First-principles data

At the DD-r²SCAN level, a N substitutional on O (N_O) in HfZrO4 [Pc] (O site, CN = 2 Hf + 1 Zr, ⟨d⟩ = 2.11 Å, M = 1 μB (q = 0) and 0 μB (q = -1), metastable geometry for q = -1) (remark: one charge is never the lowest (negative U); the host also self-traps holes; such values missed their lab check) shows a classical (Franck-Condon) emission energy for radiative hole capture at charge -1 of 1.46 eV and a vertical photoionisation energy for hole release from charge state 0 of 3.99 eV.